{"formula": "PdKCsO2", "sg": "No. 12", "xc": "r2SCAN", "electron effective mass m* [m₀]": 1.92}